Al<sub>2</sub>TaNbO<sub>8</sub> (Cm, No. 8)
functional: SevenNet-l3i5 (machine-learned potential)
remark: doubtful: the cell and its end members may not have kept one structure
energy relative to the composition-weighted average of AlTaO<sub>4</sub> and AlNbO<sub>4</sub> in their Cmc21 forms: 1.342 meV atom⁻¹